DFT results

Within r2SCAN+rVV10, WLiO3 (space group R3c) is found to have a net magnetic moment μ of 0.00 μB/atom. Within r2SCAN+U, Co3La4O9 (space group Pnma) is found to have a net magnetic moment μ of 0.00 μB/atom.